Simulation summary

[HSE06 on r2SCAN geometries] a-InZnO (In:Zn = 1:2), Zn atom (bonded to 4 O; 3.08 Å from the defect) at an O vacancy (charge +2; the missing O was bonded to 4 Zn; nearest metals Zn at 2.0 Å, Zn at 2.4 Å, Zn at 2.8 Å, Zn at 2.8 Å and Zn at 3.1 Å) (remark: such values missed their lab check; a learned potential made the glass; includes a lasting rearrangement of the glass): quadrupole coupling C_Q of ⁶⁷Zn = 15.5 MHz
[r²SCAN] a-GaZnO (Ga:Zn = 1:2), Zn atom (bonded to 4 O; 2.60 Å from the defect) at interstitial H (charge -1; as a hydroxyl; nearest metals Zn at 2.4 Å, Zn at 2.5 Å, Zn at 2.6 Å, Zn at 2.6 Å and Ga at 3.2 Å) (remark: such values missed their lab check; a learned potential made the glass; metals trap two of the electrons, and in HSE06 such forms are almost never as stable as charge +1; includes a lasting rearrangement of the glass): quadrupole coupling C_Q of ⁶⁷Zn = 38.8 MHz, field-gradient asymmetry η = 0.21
[r²SCAN] a-GaZnO (Ga:Zn = 1:5), Zn atom (bonded to 4 O; 2.55 Å from the defect) at interstitial H (charge -1; as a hydroxyl; nearest metals Zn at 2.4 Å, Zn at 2.5 Å, Zn at 2.5 Å, Zn at 2.6 Å and Ga at 2.8 Å) (remark: such values missed their lab check; a learned potential made the glass; metals trap two of the electrons, and in HSE06 such forms are almost never as stable as charge +1; includes a lasting rearrangement of the glass): quadrupole coupling C_Q of ⁶⁷Zn = 29.6 MHz, field-gradient asymmetry η = 0.52
[HSE06 on r2SCAN geometries] a-GaZnO (Ga:Zn = 1:1), Zn atom (bonded to 4 O at 1.95 to 2.05 Å) (the lower in coupling of 2 such), quenched sample no. 5, free of defects (remark: such values missed their lab check; a learned potential made the glass): quadrupole coupling C_Q of ⁶⁷Zn = 14.2 MHz
[r²SCAN] amorphous oxide with a metal composition of In:Ga:Zn = 1:3:6, Zn atom (bonded to 4 O at 1.96 to 2.04 Å), quenched sample no. 7, free of defects (remark: such values missed their lab check; a learned potential made the glass): quadrupole coupling C_Q of ⁶⁷Zn = -15.7 MHz, field-gradient asymmetry η = 0.83
[r²SCAN] a-InZnO (In:Zn = 1:5), Zn atom (bonded to 5 O; to 4 O without the defect; 3.03 Å from the defect) at interstitial H (charge -1; as a hydroxyl; nearest metals Zn at 2.4 Å, Zn at 2.4 Å, Zn at 2.7 Å, Zn at 2.7 Å and Zn at 3.0 Å) (remark: such values missed their lab check; a learned potential made the glass; it may ionize in a larger cell; metals trap two of the electrons, and in HSE06 such forms are almost never as stable as charge +1; includes a lasting rearrangement of the glass; the sign means little, as η is near 1): quadrupole coupling C_Q of ⁶⁷Zn = -12.3 MHz, field-gradient asymmetry η = 0.90
[LAK on r2SCAN geometries] amorphous oxide with a metal composition of In:Ga:Zn = 2:1:3, Zn atom (bonded to 4 O; 2.91 Å from the defect) at interstitial H (charge -1; as a hydroxyl; nearest metals Zn at 2.3 Å, Zn at 2.4 Å, Ga at 2.7 Å, Zn at 2.9 Å and Ga at 3.0 Å) (remark: such values missed their lab check; a learned potential made the glass; it may ionize in a larger cell; metals trap two of the electrons, and in HSE06 such forms are almost never as stable as charge +1; the sign means little, as η is near 1): quadrupole coupling C_Q of ⁶⁷Zn = -16.4 MHz